Q: What does r2SCAN+rVV10 give for the 237Np Mössbauer spectrum of K2LaNpTe4 (P2/m)?
A: The isomer shift against NpAl2 (Np) is 25 mm/s.